CH3NH2 adsorbate on Pt(111) | detailed balance with unit sticking on optB88-vdW//rev-vdW-DF2 (remark: the same calculation in rev-vdW-DF2 missed its lab check on binding energies) | base-10 logarithm of the desorption rate constant in s⁻¹ at 200 °C: 2.5 | base-10 logarithm of the desorption rate constant in s⁻¹ at 300 °C: 4.9 | base-10 logarithm of the desorption rate constant in s⁻¹ at 400 °C: 6.6